## InAl2Sb3 (Cc), electrons
r²SCAN+SOC results
Seebeck coefficient at 900 K (doping 1e+18 per cm³): -673 μV/K
Seebeck coefficient at 900 K (doping 1e+19 per cm³): -481 μV/K
Seebeck coefficient at 900 K (doping 1e+20 per cm³): -288 μV/K
Seebeck coefficient at 900 K (doping 1e+21 per cm³): -123 μV/K

## Cu2ZnGeSe2S2 (Pmn21), at 300 K
r2SCAN meta-GGA results
cubic forces at classical thermal displacements percent of harmonic: 22
four phonon percent of heat carrying phonons scattering: 12
tunnelling percent of conductivity: 2